{"compound": "F/TiN(111) (1 ML, adsorbed at the next-layer N sites)", "system": "reaction F* + MoOCl4 → Cl* + MoOFCl3, supercell area 0.93 nm², p_gas = 10 Pa", "method": "transition-state theory on optB88-vdW//r2SCAN+rVV10", "remark": "r2SCAN+rVV10 missed its lab check on sticking probabilities; a lower path may exist; a structure isn't fully relaxed; includes a rearrangement of the surface; its electronic state is in doubt; other bonds change too; the path was followed in a higher electronic state; the saddle may be that of another motion; with estimated vibrations", "log10 of the rate constant of the reaction from the adsorbed state in s⁻¹ (250 °C)": 9.0}